Within r2SCAN+rVV10, the reaction O-H* + Si(OEt)4 + H2O → O-Si(OEt)3* + EtOH + H2O (first ligand exchange) on hydroxylated α-cristobalite SiO<sub>2</sub>(101) (single silanols, 4.9 OH/nm²) (cell area 1.63 nm²) is found to have a highest occupied level of the slab (before the step, relative to vacuum) of -8.31 eV, a lowest unoccupied level of the slab (before the step, relative to vacuum) of -1.60 eV and a change in the cell's outward dipole (at the transition state, from the surface before the step) of 0.75 e Å.